Simulation summary

When a neutral Hf-on-Ti antisite in HfTiMo2N4 in C2/m (32-atom cell, from the pure elements) is calculated with DFT-HSE06 (remark: doubtful: it includes the strain energy of another functional's geometry), the formation energy is 0.69 eV.